Calculated properties

low quartz (silica), Al-for-Si substitution complexed with a S-for-O substitution, charge +3, C1 symmetry
functional: PBEsol at r2SCAN's lattice
remark: the structure may be metastable in r2SCAN
shortest S–O bond length at the defect: 1.575 Å

4H-SiC(0001):H, one H per outermost Si atom, recoil ejection of H from the surface, kick along the outward normal to the H atom, which has 1 H-Si bond to the surface and is outermost, 0.98 nm² cell at 0 K
functional: r²SCAN
remark: not checked against measurements
energy to remove a neutral H atom to infinity without relaxation: 3.94 eV

Al(CH3)2 adsorbed on Al-terminated RuAl(100) precovered with 1.9 dmbd per nm², 1.61 nm² cell, dmbd: 2,3-dimethylbutadiene
functional: optB88-vdW//rev-vdW-DF2
remark: the same calculation in rev-vdW-DF2 missed its lab check on clean surfaces; the program warned about an electronic state; the clean surface's cell may differ in width
ΔE_ads relative to the clean surface (positive = weaker adsorption): -0.18 eV

a-InGaZnO (In:Ga:Zn = 1:4:1), In atom (bonded to 5 O; 3.96 Å from the defect) at interstitial H (charge +1; as a hydroxyl; nearest metals Ga at 2.4 Å, In at 2.8 Å, Ga at 2.8 Å, Ga at 3.0 Å and In at 3.1 Å)
functional: HSE06 on r2SCAN geometries
remark: such values missed their lab check, which had only other elements; a learned potential made the glass
¹¹⁵In nuclear quadrupole coupling constant (C_Q): 417 MHz